Simulation summary

clean Ru(0001), bis(acetylacetonato)dicarbonylruthenium adsorbed, slab cell with a surface area of 1.57 nm²
functional: transition-state theory on r2SCAN+rVV10
remark: the adsorbed molecule has a nearly broken bond
Arrhenius E_des for intact molecular desorption at 250 °C: 4.38 eV
lg(A/s⁻¹) for desorption of the undissociated molecule, T = 250 °C: 20.9
log10 of the rate constant for non-dissociative desorption in s⁻¹ at 150 °C: -31.3
log10 of the rate constant for non-dissociative desorption in s⁻¹ at 250 °C: -21.3
log10 of the rate constant for non-dissociative desorption in s⁻¹ at 350 °C: -14.5
log10 of the rate constant for non-dissociative desorption in s⁻¹ at 450 °C: -9.7

clean W(110), Mo(CO)6 adsorbed on a full inhibitor layer of aniline (bound by aniline → C6H6N* + ½ H2; 2.0 per nm²), less one molecule per cell,, slab cell with a surface area of 1.48 nm²
functional: transition-state theory on rev-vdW-DF2//r2SCAN+rVV10
remark: not checked against measurements; the adsorbed molecule has taken so much charge that it has all but reacted; with estimated vibrations
Arrhenius E_des for intact molecular desorption at 250 °C: 4.89 eV
log10 of the rate constant for non-dissociative desorption in s⁻¹ at 150 °C: -38.8
log10 of the rate constant for non-dissociative desorption in s⁻¹ at 250 °C: -27.6
log10 of the rate constant for non-dissociative desorption in s⁻¹ at 350 °C: -20.1

OH-terminated amorphous SiO2 (4.1 OH nm⁻²), (cyclopentadienyl)tris(dimethylamido)hafnium adsorbed on a full inhibitor layer of benzotriazole (bound by benzotriazole + OH* → C6H4N3* + H2O; 2.1 per nm²), less one molecule per cell,, slab cell with a surface area of 1.45 nm²
functional: transition-state theory on HSE06-D3(BJ)//r2SCAN+rVV10
remark: not checked against measurements; one patch of a glass that a learned potential made; the reference layer relaxed to a lower form; the slab has a lower form; with estimated vibrations
Arrhenius E_des for intact molecular desorption at 250 °C: 0.90 eV
log10 of the rate constant for non-dissociative desorption in s⁻¹ at 150 °C: 8.4
log10 of the rate constant for non-dissociative desorption in s⁻¹ at 250 °C: 10.5
log10 of the rate constant for non-dissociative desorption in s⁻¹ at 350 °C: 11.8

clean Cu(111), bis(ethylcyclopentadienyl)ruthenium adsorbed on a full inhibitor layer of 1,3-dimethylimidazol-2-ylidene (bound by IMe → C5H7N2* + ½ H2; 3.4 per nm²), less one molecule per cell,, slab cell with a surface area of 1.48 nm²
functional: transition-state theory on optB88-vdW//r2SCAN+rVV10
remark: not checked against measurements; with estimated vibrations
Arrhenius E_des for intact molecular desorption at 250 °C: 0.91 eV
log10 of the rate constant for non-dissociative desorption in s⁻¹ at 150 °C: 7.3
log10 of the rate constant for non-dissociative desorption in s⁻¹ at 250 °C: 9.4
log10 of the rate constant for non-dissociative desorption in s⁻¹ at 350 °C: 10.8

bare TiN(100) surface, bis(ethylbenzene)molybdenum adsorbed on a full inhibitor layer of butanethiol (bound by BuSH → C4H9S* + ½ H2; 5.6 per nm²), less one molecule per cell,, slab cell with a surface area of 1.78 nm²
functional: transition-state theory on optB88-vdW//r2SCAN+rVV10
remark: not checked against measurements; a structure isn't fully relaxed; its electronic state is in doubt; the reference layer relaxed to a lower form; with estimated vibrations
Arrhenius E_des for intact molecular desorption at 250 °C: 0.84 eV
log10 of the rate constant for non-dissociative desorption in s⁻¹ at 150 °C: 8.4
log10 of the rate constant for non-dissociative desorption in s⁻¹ at 250 °C: 10.3
log10 of the rate constant for non-dissociative desorption in s⁻¹ at 350 °C: 11.6

NH2/NH3-terminated AlN(0001), with NH2 on 3/4 and NH3 on 1/4 of the topmost Al atoms, (1,3-cyclohexadiene)(p-cymene)ruthenium adsorbed, slab cell with a surface area of 1.00 nm²
functional: transition-state theory on rev-vdW-DF2//r2SCAN+rVV10
remark: not checked against measurements; crowded by its periodic images; the polar slab has an unscreened field
Arrhenius E_des for intact molecular desorption at 250 °C: 0.68 eV
log10 of the rate constant for non-dissociative desorption in s⁻¹ at 150 °C: 9.8
log10 of the rate constant for non-dissociative desorption in s⁻¹ at 250 °C: 11.3
log10 of the rate constant for non-dissociative desorption in s⁻¹ at 350 °C: 12.4
log10 of the rate constant for non-dissociative desorption in s⁻¹ at 450 °C: 13.1

OH-terminated amorphous Ta2O5 (4.7 OH nm⁻²), (cyclopentadienyl)trimethoxohafnium adsorbed, slab cell with a surface area of 1.27 nm²
functional: transition-state theory on rev-vdW-DF2//r2SCAN+rVV10
remark: not checked against measurements; includes a rearrangement of the surface; one patch of a glass that a learned potential made; the slab has a lower form
Arrhenius E_des for intact molecular desorption at 250 °C: 1.67 eV
log10 of the rate constant for non-dissociative desorption in s⁻¹ at 150 °C: 4.6
log10 of the rate constant for non-dissociative desorption in s⁻¹ at 250 °C: 8.4
log10 of the rate constant for non-dissociative desorption in s⁻¹ at 350 °C: 11.0
log10 of the rate constant for non-dissociative desorption in s⁻¹ at 450 °C: 12.8

OH-terminated amorphous HfO2 (6.7 OH nm⁻²), bis(cyclopentadienyl)dimethylhafnium adsorbed on a full inhibitor layer of trimethoxy(propyl)silane (bound by Si(nPr)(OMe)3 + H* → SiC5H13O2* + CH4O; 2.5 per nm²), slab cell with a surface area of 1.19 nm²
functional: transition-state theory on HSE06-D3(BJ)//r2SCAN+rVV10
remark: not checked against measurements; one patch of a glass that a learned potential made; with estimated vibrations
Arrhenius E_des for intact molecular desorption at 250 °C: 0.62 eV
log10 of the rate constant for non-dissociative desorption in s⁻¹ at 150 °C: 10.4
log10 of the rate constant for non-dissociative desorption in s⁻¹ at 250 °C: 11.9
log10 of the rate constant for non-dissociative desorption in s⁻¹ at 350 °C: 12.8